compound	symmetry	system	functional	remark	result	experimental value
GaInS₂	-	neutral sulfur monovacancy (next to 3 In) in a sheet, 36-atom cell, from the pure elements	r2SCAN+D4	doubtful: it includes the strain energy of another functional's geometry	E_f 2.20 eV	-
Ga₄Te₃Se	P3m1, #156	-	HSE06@PBE	-	theoretical largest Eg near the Fermi energy 0.885 eV; theoretical energy gap between occupied and unoccupied states 0.885 eV	-
hcp nickel	P6₃/mmc, #194	(0001)-oriented surface, 4.1 Å film	DFT (PBE)	doubtful	DOS within ~0.2 eV of EF 1.922 states/eV per atom	-
Y₂TeO₆	R-3, #148	(10-11)-oriented surface, 4.9 Å film	DFT (PBE)	-	ionisation energy 5.75 eV	-
Al₄SbAs₃	P-43m, #215	neutral antimony monovacancy, 32-atom cell	DFT (PBEsol)	doubtful: the moment doesn't fit the electron count, so bands are partly filled on this k-mesh	theoretical largest Eg near the Fermi energy 0.791 eV; theoretical energy gap between occupied and unoccupied states 0.000 eV	-
SnHfS₄	P3m1, #156	arsenic replacing sulfur (site 4 of 4), 6.25% As	hybrid DFT (HSE06)	-	theoretical largest Eg near the Fermi energy 0.624 eV; theoretical energy gap between occupied and unoccupied states 0.000 eV	-
Ge₂BiGaTe₅	P3m1, #156	-	r2SCAN+rVV10	-	DOS within ~0.4 eV of EF 0.311 states/eV per atom	-
niobium iron antimonide half-Heusler	-	-	DFT (PBE)	-	unit-cell edge length a 5.953 Å	a = 5.95 Å (half-Heusler)